[r2SCAN+rVV10] bare m-ZrO₂(-111), band of the Hf-Cl stretch of Cl bonded to Hf (one mode per cell) at the reacting site after the step HfCl3* → HfCl2* + Cl* (earlier: HfCl4 dissociates at its bond to Cl), 1.3 nm² supercell (remark: not checked against measurements; the product may have lower forms; less sure, as it couples to atoms that were held): IR band intensity per simulation cell (electric field along the surface normal) = 15 km/mol
[r²SCAN] amorphous InZnO_x (In/Zn = 2/1), O atom (bonded to 3 In and 1 Zn at 2.03 to 2.19 Å), quenched, defect-free, sample ID 6 (remark: such values missed their lab check; a learned potential made the glass): ¹⁷O quadrupolar coupling constant C_Q = 1.23 MHz, quadrupolar asymmetry = 0.69
[r²SCAN] Ru(0001)/β-Si₃N₄(0001) CSL heterointerface containing C, most stable solute position, Γ = 1/1.58 atoms/nm², 25:3 interface supercell, twisted by 30°, Si₃N₄ lattice strained 2.6% and 2.6% (remark: an idealized interface, with no sites tried inside the Si3N4): Q_Bader(C solute) = 0.18 e, C solute Voronoi volume = 9.2 Å3
[r2SCAN + T-matrix] β-Si₃N₄, Se substitutional on N, N 2c site on the threefold axis, -1 charge state (remark: not checked against measurements; the defect's scattering is probably a little low; a charged defect's resonance can depend on the cell's size; this method makes the pure crystal's conductivity far too high): lowest resonant phonon-scattering frequency, sharp or broad, from the scattering phase shifts = 4.3 THz
[r2SCAN ΔSCF on r2SCAN+rVV10 geometries] Mo(110)-(2×1) with 0.5 ML of O in threefold hollow sites, O atom (in ClMoO2; bonded to Mo, and to Mo of the surface) of the adsorbed product of the step MoO2Cl2 → MoO2Cl* + Cl*, surface coverage 0.89 nm⁻² (remark: not checked against measurements; the product may have lower forms): O 1s binding energy shift relative to O bonded to Mo in gas-phase MoO₂Cl₂ (work function of the adsorbate-free surface added) = -3.17 eV, O 1s BE shift, initial-state part (adsorbate-free surface WF added, reference: O bonded to Mo in gas-phase MoO₂Cl₂) = -0.16 eV, O 1s BE shift due to final-state effects, referenced to O bound to Mo in MoO₂Cl₂ vapor (WF of the adsorbate-free surface added to the BE) = -3.01 eV
[CCSD(T)//ωB97X-D3(BJ)] gas-phase ligand-exchange reaction ReF₆ + SiCl₄ → ReClF₅ + SiCl₃F (remark: not checked against measurements; strong spin-orbit coupling is left out): ΔH_rxn at 298 K = -53.2 kJ mol⁻¹
[r2SCAN+rVV10] a shorted capacitor of wurtzite Al0.67Sc0.33N (0001) between Pt(111) electrodes, 8 cation planes thick, ordered alloy with zigzag chains of the rarer cation, fcc Pt strained to fit the film, abrupt single-domain model, polarized from bottom to top, with one N vacancy in the layer of cation plane 5 from the bottom, one per 55 Å², neutral cell, planes counted from the interface that the polarization points away from (remark: not checked against measurements): layer-resolved out-of-plane cation–anion polar shift (cation layer 1) = 0.39 Å, layer-resolved out-of-plane cation–anion polar shift (cation layer 2) = 0.46 Å, layer-resolved out-of-plane cation–anion polar shift (cation layer 3) = 0.46 Å, layer-resolved out-of-plane cation–anion polar shift (cation layer 4) = 0.45 Å, layer-resolved out-of-plane cation–anion polar shift (cation layer 5) = 0.51 Å, layer-resolved out-of-plane cation–anion polar shift (cation layer 6) = 0.55 Å
[RPBE ΔSCF on r2SCAN+rVV10 geometries] pristine Ru(0001), C atom (bonded to N and 3 C; C-N 1.47 Å, C-C 1.53 Å) of intact adsorbed Mo(NtBu)2(NMe2)2, surface coverage 0.63 nm⁻² (remark: not checked against measurements; partly dissociated, with a bond stretched by over 18%): core-level C 1s binding-energy shift (relative to C bonded to N and 3 C in gaseous Mo(NtBu)2(NMe2)2, after adding the adsorbate-free surface's work function) = -0.06 eV
[ωB97M-V/SMD//B3LYP-D4] Ge(GeH₃)₂(OH)-GeH₃/H2O etch reaction (germanium cluster model, Ge-Ge bond breaking, NH₃-assisted, aqueous), 3 additional explicit water molecules, 1 M etchant, associative mechanism (remark: this method missed its lab check; ωB97M-V's barriers for Ge and SiGe are far above those from measured etch rates): Gibbs free energy of activation ΔG‡ at 25 °C for the greatest climb from the reactants or any previously reached minimum = 118.0 kJ mol⁻¹, log10(k_Eyring/s⁻¹) per bond at 25 °C with 1 mol/L etchant = -7.9, log10 of the dilute-limit bimolecular TST rate constant per bond in M⁻¹ s⁻¹ at 25 °C = -7.9
[harmonic transition-state theory on rev-vdW-DF2] reaction Si2Cl6* → 2 SiCl3* on Si-terminated CoSi2(111) precovered with 3.4 acac per nm², 1.49 nm² cell, acac: acetylacetonate (remark: this method missed its lab check on clean surfaces' barriers; the layer has a lower arrangement that the search missed; counts from the reactant's rearranged layer; the top may be too high, as its layer is in a higher form than the reactant's; the barrier may be too low, as DFT didn't follow the whole path; may be too fast, as any rise to the separated fragments isn't counted): log10 γ (reaction probability per gas-phase collision with the surface, no blocking by the layer, 300 °C) = -11.7
[dielectric-dependent r2SCAN hybrid on r2SCAN geometries] cubic Ge (Fd-3m, No. 227), substitutional Te on the Ge site at the 90° Shockley partial dislocation, Burgers vector 1/6⟨112⟩, line along ⟨110⟩, glide plane (111), core structure: glide set, with the double-period reconstruction, one defect per 16.1 Å of line (remark: the same calculation in r2SCAN missed its lab check in Si; an electronic state is unsure): defect–dislocation binding energy at midgap EF, q = +1 at the core and q = +2 in the bulk, positive for attraction = 0.80 eV
[optB88-vdW//rev-vdW-DF2] surface reaction between Al(CH₃)₃Cl* and NiCl* giving Al(CH₃)₂Cl* and Ni(CH₃)Cl* on nickel (111) (remark: the same calculation in rev-vdW-DF2 missed its lab check; a bond is so stretched that an adsorbate may be little more than its pieces; the path may rise further; the path may not begin at the reactant's pose; only an estimate, as no saddle converged): activation energy relative to the separately adsorbed reactants = 0.17 eV
[transition-state theory on HSE06-D3(BJ)//r2SCAN+rVV10] α-cristobalite SiO2(101) with 4.9 single silanols per nm², reaction Y-O-H* + Sn(NMe2)4 → Y-O-Sn(NMe2)3* + HNMe2 (next cycle's ligand exchange; following O-H* + YCp3 → O-Y(C5H5)2* + CpH and then O-Y(C5H5)2* + H2O → O-Y(C5H5)(OH)* + CpH and then O-Y(C5H5)(OH)* + H2O → O-Y(OH)2* + CpH; the grafted Y is bonded to three O and one OH of the surface), 1.63 nm² cell (remark: r2SCAN+rVV10 missed its lab check on barriers; a barrierless path may exist; a surface group had already gained or lost an atom, unlike in the equation; the starting fragment isn't quite the equation's): log_10 k(100 °C) for barrier crossing by the adsorbed reactant (k in s⁻¹) = 9.3, log_10 k(200 °C) for barrier crossing by the adsorbed reactant (k in s⁻¹) = 10.1, log_10 k(300 °C) for barrier crossing by the adsorbed reactant (k in s⁻¹) = 10.6, log_10 k(400 °C) for barrier crossing by the adsorbed reactant (k in s⁻¹) = 11.0
[vdW-DF2] CoCp2 adsorbed on bare Cu(100), coverage 0.99 per nm², intact (remark: the same calculation in r2SCAN+rVV10 missed its lab check): adsorption energy (negative if bound) = -0.73 eV
[LAK on r2SCAN geometries] heavily carbon-doped AlSb (F-43m, 1.1×10²¹ dopant atoms/cm³ on 6.25% of the antimony sites), regular array of uncharged dopant atoms, r2SCAN+rVV10-optimized cell of the undoped host, spin-orbit effects omitted (remark: the same calculation in HSE06 missed its lab check): calculated energy gap change due to doping, between the band edges of host character = -0.093 eV
[r2SCAN + T-matrix and Boltzmann transport] ZnO, Mo substitutional on Zn, defect charge +3, spin moment 1 μB, 1×10²⁰ defects per cm³, phonon-electron scattering not included (remark: this method missed its lab check on dopants that give free carriers; the defect's scattering is probably a little low; leaves out scattering by the defect's spin or reorientation; the longest shear waves are probably too slow): mode-averaged phonon-defect scattering rate at ν = 0.5 THz = 0.17 ns⁻¹, mode-averaged phonon-defect scattering rate at ν = 1 THz = 4.1 ns⁻¹